trigonal YScInN3 (space group P3m1, trigonal) by mBJ => computed largest spacing between adjacent energy levels near the Fermi level 2.081 eV, computed highest occupied to lowest unoccupied eigenvalue gap 2.081 eV
wurtzite AlN (space group P63mc), Ga substituting for Al, under +2.4% of biaxial strain in the (0001) plane, 1 in 36 by GGA-PBEsol => computed largest spacing between adjacent energy levels near the Fermi level 3.549 eV, computed highest occupied to lowest unoccupied eigenvalue gap 3.549 eV; vs experiment: undoped AlN (P63mc): band gap = 5.9 eV
trigonal TiSiC2 (space group P3m1, trigonal), As atom occupying a C lattice site (next to 1 Si and 3 Ti), biaxially strained by -1.5% in the ordered crystal's own (0001) plane, 1 out of 16 by B3LYP => computed largest spacing between adjacent energy levels near the Fermi level 0.899 eV, computed highest occupied to lowest unoccupied eigenvalue gap 0.000 eV
AlBN2 (space group R3m), neutral B-on-Al antisite, 28-atom cell by r²SCAN => computed largest spacing between adjacent energy levels near the Fermi level 3.881 eV, computed highest occupied to lowest unoccupied eigenvalue gap 3.881 eV